First-principles data

[PET-MAD-S 1.6 (machine-learned potential)] CuN2RbTi in P-4m2, uniaxially strained by -1.5% along [100]: mean atomic volume = 16.7 Å³ per atom
[PET-OMAD-S (machine-learned potential)] SiSn in P-3m1: B0 = 53 GPa
[PBEsol] In3PAsSb in Cm, +1.2% biaxial strain in the (100) plane: mean atomic volume = 29.4 Å³ per atom
[PBEsol] HfO6Pb2Ti in Fm-3m, (001)-plane biaxial strain: -2.25%: theoretical energy gap = 2.30 eV
[HSE06@PBE] Al2AsSb in R3m, +1.5% equibiaxial strain in (0001), other strain components zero: theoretical direct band gap = 0.829 eV
[PBEsol] O6Sr2TiZr in Pmm2, under 4 GPa pressure: electron effective mass m* = 1.56 m0
[PBE] BrCl3Li4 in C2/m, (010)-plane biaxial strain: +2.4%: mean atomic volume = 18.7 Å³ per atom
[PBEsol] Cd5Te6Zn in P31m: heat of formation = -0.38 eV/atom
[r²SCAN+D4] Br4InNa in P3m1 (remark: doubtful: the gap is so narrow that the bands may be inverted): hole eff. mass (directional harmonic avg.) = 0.493 m0
[r²SCAN+D3(BJ)] B5GaN6 in P-62m, at the lattice parameters of InB5N6: average nearest-neighbor distance ⟨dNN⟩ = 1.521 Å, average Ga-site bond length (3 nearest neighbors) = 1.796 Å
[PET-MAD-S 1.6 (machine-learned potential)] GeSi2Sn in Pmm2, (001)-plane biaxial strain: +2%: E(ε) − E(0) = 6.474 meV/atom, avg. in-plane stress (+ = tension) = 2.103 GPa
[GW (G0W0@PBE)] GeN2OTi in Cc, +2.25% shear, axes [001] and [100]: theoretical direct band gap = 4.485 eV
[PBEsol] K4P2Zn in R-3m, (0001)-plane biaxial strain: -0.5% (remark: doubtful): orientationally averaged electronic relative permittivity εr,∞ = 4.725, long-wavelength refractive index n∞ averaged over polarisation directions = 2.174
[r2SCAN] Al6CoNi3 in P3m1 (remark: doubtful: it includes the strain energy of another functional's geometry): heat of formation = -0.59 eV/atom
[AM05] CRh2W2 in R-3m (remark: doubtful: it includes the strain energy of another functional's geometry): heat of formation = -0.07 eV/atom
[r2SCAN] elemental iron in Fm-3m, (110)-plane biaxial strain: +3%: net magnetization = 2.61 μ_B/atom [measured: unstrained Fe (bcc, Im-3m): saturation moment per atom = 2.2 μB]